DFT results

crystal  space group  case  method  remark  surface formation energy [J/m2]
WMo2  Fmmm  (100) surface, 7.8 Å film  r²SCAN+rVV10  doubtful: it includes the strain energy of another functional's geometry  4.11